DFT results

We ran HISS+SOC on CdZn₂STe₂ (Imm2) and found that its computed smallest direct gap is 1.735 eV and its hole mass (harmonic mean over directions) is 0.263 m_e.
We ran HSE06+D3(BJ) on a substitutional Te impurity at the Se site in SiSSe (Cmmm) (1 in every 16 substituted) and found that its computed widest gap near the Fermi level is 2.946 eV and its computed gap between filled and empty levels is 2.946 eV.
When a (101̄1)-oriented surface of lithium barium arsenide (Li₄BaAs₂) (R3̄m) (11.4-Å-thick slab) is calculated with HSE06, the surface energy is 0.49 J/m2.
When Hf₄TaSSe₉ (P1) is calculated with rVV10, the density of states within about 0.4 eV of the Fermi level is 0.279 states/eV per atom.
When a neutral W antisite on the Mo site (site 2 of 3) in intermetallic W₇Mo₅ (Cmmm) (24-site supercell, μ_Mo at the Mo-rich limit) is calculated with r2SCAN, the defect formation energy is 0.00 eV.
When calcium rhodium phosphide (Ca₂Rh₃P) (R3̄m) is calculated with HSE03, the density of states within about 0.4 eV of the Fermi level is 0.383 states/eV per atom.
As measured, bulk AgGaP2Se6 (β, trigonal) has a band gap of 1.91 eV. We ran HSE06+D3 on a two-dimensional crystal of AgGaP₂Se₆ (P3̄1c) (2 layers thick) and found that its computed band gap is 1.74 eV.
When a (110)-oriented surface of La₂NSeF (C2/m) (3.8-Å-thick slab) is calculated with LDA (remark: doubtful: the cells may differ in a second way, such as a distortion that only some of them made, so their differences needn't come from the stated change), the electron affinity is 2.21 eV.
When a neutral missing Te atom (site 2 of 3) in Mg₂Zn₂STe₃ (Pm) (32-atom supercell, referenced to the pure elements) is calculated with HSE06 (remark: doubtful: it includes the strain energy of another functional's geometry), the defect formation energy is 3.36 eV.
When a (101)-oriented surface of intermetallic V₈Ru (I4/mmm) (8.4-Å-thick slab) is calculated with r2SCAN+SOC, the work function is 3.86 eV.
We ran PBEsol on a substitutional Si impurity at the C site (site 4 of 4) in tantalum vanadium carbide (Ta₇VC₈) (P1̄) (1 in every 16 substituted) and found that its density of states within about 0.4 eV of the Fermi level is 0.334 states/eV per atom.
When the (11-20) surface of Ti2V2CN3 (R-3m) (5.9 Å film) is calculated with LDA, the work function is 4.13 eV.
We ran HSE06 on a substitutional N impurity at the P site (site 1 of 2) in B₇P₂As₃Sb₂ (R3m) (1 in every 6 substituted) and found that its computed widest gap near the Fermi level is 0.882 eV and its computed gap between filled and empty levels is 0.882 eV.
When Hf4Ti4Al15Ga (P1) (middle pair) is calculated with PBEsol, the density of states within about 0.4 eV of the Fermi level is 0.430 states/eV per atom and the interaction energy of the pair (negative for attraction) is 0.003 eV.
We ran r2SCAN+rVV10 on a substitutional Mn impurity at the Fe site in intermetallic FeRh₃Al₂ (P4/mmm) (1 in every 4 substituted) and found that its density of states within about 0.4 eV of the Fermi level is 0.322 states/eV per atom, its spin polarisation near the Fermi level is -32.40 %, its net spin moment of the cell is 18.16 μB and its largest spin moment on one atom is 4.038 μB.
When a (001)-oriented surface of Ca₂SiO₄ (calcium orthosilicate) (C2/c) (14.9-Å-thick slab) is calculated with HSE06, the mean distance to the nearest neighbour is 1.824 Å, the distance between the film's outermost nuclei is 13.90 Å and the shortest distance between two atoms is 1.624 Å.
We ran vdW-DF3-opt2 on a neutral missing Sb atom (site 2 of 3) in In₂PSb (P3m1) (36-atom supercell, referenced to the pure elements) (remark: doubtful: it includes the strain energy of another functional's geometry) and found that its defect formation energy is 1.06 eV.
When a substitutional As impurity at the Se site (site 1 of 3) in silver bismuth selenide (Ag₃BiSe₄) (Pmn2₁) (1 in every 16 substituted) is calculated with HSE06 (remark: doubtful: it includes the strain energy of another functional's geometry), the substitution energy is 1.56 eV.
When lanthanum ruthenium aluminum oxide (La₂RuAlO₆) (R3̄) is calculated with SevenNet-0 (machine-learned potential), the energy of formation is -2.70 eV/atom.
When SrAgIn (P-62m) is calculated with r2SCAN, the volume is 27.2 Å³/atom.
When hafnium zirconium chloride (HfZr₃Cl₈) (Cm) is calculated with MACE-MPA-0+D3(BJ) (machine-learned potential), the energy of formation is -1.84 eV/atom.
We ran HSE06 on a (010)-oriented surface of AgGaTe₂ (silver gallium ditelluride) (P2₁/c) (12.2-Å-thick slab) and found that its mean distance to the nearest neighbour is 2.645 Å, its distance between the film's outermost nuclei is 11.33 Å and its shortest distance between two atoms is 2.512 Å.
When a neutral Sc antisite on the Se site (next to 1 Ca and 5 Sc) in calcium scandium selenide (CaScSe₂) (P4/nmm) (32-atom supercell, referenced to the pure elements) is calculated with HSE06 (remark: doubtful: it includes the strain energy of another functional's geometry), the defect formation energy is 6.66 eV.
When cesium lutetium telluride (CsLuTe₂) (P6₃/mmc) is calculated with HSE06, the computed widest gap near the Fermi level is 2.055 eV and the computed gap between filled and empty levels is 2.055 eV.
When scandium gallium aluminum nitride (Sc₄GaAl₃N₈) (Cm) is calculated with r2SCAN+D3(BJ)-ATM, the computed widest gap near the Fermi level is 2.883 eV and the computed gap between filled and empty levels is 2.883 eV.
When a substitutional Sb impurity at the Sn site (site 1 of 2) in magnesium tin oxide (MgSnO₂) (Pmm2) (1 in every 6 substituted) is calculated with rVV10 (remark: doubtful), the substitution energy is 1.43 eV.
When a substitutional Zr impurity at the U site in intermetallic U₂Co₂In (P4/mbm) (1 in every 12 substituted) is calculated with LDA+SOC, the density of states within about 0.4 eV of the Fermi level is 1.772 states/eV per atom.
When ZrMo₃S₇Cl (P1) (dopants close together) is calculated with r2SCAN, the density of states within about 0.4 eV of the Fermi level is 0.161 states/eV per atom.
We ran MACE-MPA-0 (machine-learned potential) on GeSiCSn (Pmm2) and found that its volume is 18.8 Å³/atom.
We ran r2SCAN+SOC on a substitutional Zn impurity at the Ga site (site 4 of 5) in InGa₅P₄As₂ (Cm) (1 in every 15 substituted) (remark: doubtful: it includes the strain energy of another functional's geometry) and found that its substitution energy is 0.85 eV.
We ran HSE06 on a slab model of the (001) surface of calcium tin telluride (CaSn₂Te₃) (slab thickness ca. 13 Å, Miller indices {110} in the underlying cubic lattice, Se substitution at the outermost Te positions) and found that its computed smallest direct gap is 1.133 eV.
We ran HSE06 on a (010)-oriented surface of Bi₂InO₄F (C2/m) (6.8-Å-thick slab) and found that its mean distance to the nearest neighbour is 2.104 Å, its distance between the film's outermost nuclei is 5.831 Å and its shortest distance between two atoms is 2.005 Å.